r2SCAN+rVV10 run on bare copper(111), reaction MoCl5 → MoCl4* + Cl* at a full inhibitor layer of pyridine (bound by pyridine → C5H4N* + ½ H2; 4.7 per nm²), A = 1.48 nm² per cell (remark: not checked against measurements; from a constrained structure, not a true saddle; the inhibitors move aside, over an unknown barrier; the top may be a constrained point on the way into the layer) finished: ETS relative to the separated reactants = -1.44 eV, inhibitor-induced shift in transition-state energy (inhibited minus uninhibited surface, each at its best site) = 2.13 eV
optB88-vdW//r2SCAN+rVV10 run on bare TiSi₂(001) in the C54 phase, reaction [C4H7O]* + Hf(NMe2)4 → NMe2* + [C4H7O]Hf(NMe2)3* (Hf(NMe2)4 = tetrakis(dimethylamido)hafnium) at a full inhibitor layer of butanal (bound by butanal → C4H7O* + H*; 3.8 per nm²), less one molecule per cell,, A = 1.57 nm² per cell (remark: not checked against measurements; an unconfirmed saddle; the slab has a lower form) finished: ETS relative to the separated reactants = -0.23 eV, energy barrier with respect to the adsorbed state = 1.07 eV
rev-vdW-DF2//r2SCAN+rVV10 run on amorphous TiO2 with 4.1 OH per nm², reaction [C2H3O2]* + Ru(tmm)(CO)3 → [C2H3O2]Ru(tmm)(CO)2* + CO (Ru(tmm)(CO)3 = tricarbonyl(trimethylenemethane)ruthenium) at a full inhibitor layer of acetic acid (bound by AcOH + OH* → C2H3O2* + H2O; 4.1 per nm²), 1.46 nm² cell (remark: not checked against measurements; an unconfirmed saddle; one patch of a glass that a learned potential made) finished: ETS relative to the separated reactants = 1.22 eV, energy barrier with respect to the adsorbed state = 1.90 eV
rev-vdW-DF2//r2SCAN+rVV10 run on bare tungsten(110), reaction MoO2Cl2 → MoOCl2* + O* at a full inhibitor layer of butanal (bound by butanal → C4H7O* + ½ H2; 4.0 per nm²), A = 1.48 nm² per cell (remark: not checked against measurements; the inhibitors move aside, over an unknown barrier) finished: ETS relative to the separated reactants = -1.29 eV, inhibitor-induced shift in transition-state energy (inhibited minus uninhibited surface, each at its best site) = 3.08 eV, reaction energy with the products still adsorbed, referenced to the separated reactants = -1.74 eV